DFT-r2SCAN predicts that a Zn atom (bonded to 4 O at 1.89 to 2.14 Å) in non-crystalline InGaZnO4 formed by cooling at 270 kelvin per picosecond (defect-free, quenched sample 2) (remark: such values missed their lab check; a learned potential made the glass) has a quadrupole coupling C_Q of ⁶⁷Zn of 25.8 MHz and a field-gradient asymmetry η of 0.44.
r2SCAN with semicore states gives a Zn atom (bonded to 5 O at 2.01 to 2.16 Å) (the higher in coupling of 2 such) in amorphous indium gallium zinc oxide with an atomic ratio of In:Ga:Zn = 1:3:6 (defect-free, quenched sample 4) (remark: such values missed their lab check; a learned potential made the glass) a quadrupole coupling C_Q of ⁶⁷Zn of 17.1 MHz.
HSE06 on r2SCAN geometries predicts that a Zn atom (bonded to 4 O; 3.20 Å from the defect) at an O vacancy holding one H (charge +1; as H on metal; the missing O was bonded to 4 Zn; nearest metals Zn at 1.9 Å, Zn at 2.0 Å, Zn at 2.0 Å, Zn at 2.8 Å and Zn at 3.1 Å) in indium zinc oxide (amorphous, 1 In per 5 Zn) (remark: such values missed their lab check; a learned potential made the glass) has a quadrupole coupling C_Q of ⁶⁷Zn of 17.0 MHz.
HSE06 on r2SCAN geometries predicts that a Zn atom (bonded to 4 O at 1.93 to 2.00 Å) in amorphous indium gallium zinc oxide with an atomic ratio of In:Ga:Zn = 1:1:4 (defect-free, quenched sample 1) (remark: such values missed their lab check; a learned potential made the glass) has a quadrupole coupling C_Q of ⁶⁷Zn of 14.5 MHz.
DFT-r2SCAN predicts that a Zn atom (bonded to 3 O; to 4 O without the defect; 2.50 Å from the defect) at interstitial H (charge -1; as a hydroxyl; nearest metals Ga at 2.3 Å, Zn at 2.5 Å, Zn at 2.5 Å, Zn at 2.5 Å and Ga at 2.6 Å) in amorphous indium gallium zinc oxide with an atomic ratio of In:Ga:Zn = 4:2:3 (remark: such values missed their lab check; a learned potential made the glass; it may ionize in a larger cell; metals trap two of the electrons, and in HSE06 such forms are almost never as stable as charge +1; the sign means little, as η is near 1) has a quadrupole coupling C_Q of ⁶⁷Zn of -12.8 MHz and a field-gradient asymmetry η of 0.91.
HSE06 on r2SCAN geometries gives a Zn atom (bonded to 4 O; 3.69 Å from the defect) at an O vacancy holding two H (charge +2; as one H on metal and a hydroxyl; the missing O was bonded to 2 Ga and 1 Zn; nearest metals Ga at 1.8 Å, Ga at 1.9 Å, Zn at 2.3 Å, Zn at 2.7 Å and Zn at 3.6 Å) in gallium zinc oxide (amorphous, 1 Ga per 2 Zn) (remark: such values missed their lab check; a learned potential made the glass) a quadrupole coupling C_Q of ⁶⁷Zn of 10.5 MHz.
DFT-r2SCAN predicts that a Zn atom (bonded to 4 O; 2.72 Å from the defect) at interstitial H (charge -1; as a hydroxyl; nearest metals Zn at 2.4 Å, Zn at 2.4 Å, Zn at 2.6 Å, Zn at 2.6 Å and Zn at 2.7 Å) in gallium zinc oxide (amorphous, 1 Ga per 5 Zn) (remark: such values missed their lab check; a learned potential made the glass; metals trap two of the electrons, and in HSE06 such forms are almost never as stable as charge +1; includes a lasting rearrangement of the glass) has a quadrupole coupling C_Q of ⁶⁷Zn of 17.4 MHz and a field-gradient asymmetry η of 0.30.
DFT-r2SCAN predicts that a Zn atom (bonded to 4 O at 1.92 to 2.01 Å) in amorphous In-Ga-Zn oxide (In:Ga:Zn = 1:1:2) (defect-free, quenched sample 1) (remark: such values missed their lab check; a learned potential made the glass) has a quadrupole coupling C_Q of ⁶⁷Zn of 20.3 MHz and a field-gradient asymmetry η of 0.80.
DFT-r2SCAN gives a Zn atom (bonded to 3 O and 1 H; to 3 O without the defect; 1.65 Å from the defect) at interstitial H (charge -1; as H on metal; nearest metals Zn at 1.6 Å, Zn at 1.7 Å, In at 2.7 Å, Zn at 2.7 Å and In at 2.8 Å) in amorphous In-Zn oxide (In:Zn = 1:3) (remark: such values missed their lab check; a learned potential made the glass; usually not the lowest form at this charge) a quadrupole coupling C_Q of ⁶⁷Zn of 18.7 MHz and a field-gradient asymmetry η of 0.39.
HSE06 on r2SCAN geometries gives a Zn atom (bonded to 4 O; 2.97 Å from the defect) at interstitial H (charge -1; as a hydroxyl; nearest metals In at 2.6 Å, In at 2.6 Å, Zn at 2.7 Å, Zn at 2.8 Å and Zn at 3.0 Å) in amorphous indium gallium zinc oxide with an atomic ratio of In:Ga:Zn = 2:1:2 (remark: such values missed their lab check; a learned potential made the glass; it may ionize in a larger cell; metals trap two of the electrons, and in HSE06 such forms are almost never as stable as charge +1; includes a lasting rearrangement of the glass) a quadrupole coupling C_Q of ⁶⁷Zn of -22.5 MHz.
DFT-r2SCAN gives a Zn atom (bonded to 4 O; to 5 O without the defect; 2.62 Å from the defect) at an O vacancy holding one H (charge -1; as H on metal; the missing O was bonded to 2 In, 1 Ga and 1 Zn; nearest metals Ga at 1.8 Å, In at 1.9 Å, Zn at 2.6 Å, In at 3.0 Å and Ga at 3.6 Å) in amorphous indium gallium zinc oxide with an atomic ratio of In:Ga:Zn = 1:3:2 (remark: such values missed their lab check; a learned potential made the glass; it may ionize in a larger cell; metals trap two of the electrons, and in HSE06 such forms are almost never as stable as charge +1) a quadrupole coupling C_Q of ⁶⁷Zn of 29.0 MHz and a field-gradient asymmetry η of 0.17.
LAK on r2SCAN geometries predicts that a Zn atom (bonded to 4 O; 3.52 Å from the defect) at an O vacancy holding one H (charge +1; as H on metal; the missing O was bonded to 2 In and 2 Zn; nearest metals Zn at 2.0 Å, Zn at 2.1 Å, In at 2.1 Å, In at 2.4 Å and Zn at 3.4 Å) in amorphous In-Zn oxide (In:Zn = 1:2) (remark: such values missed their lab check; a learned potential made the glass) has a quadrupole coupling C_Q of ⁶⁷Zn of -16.7 MHz.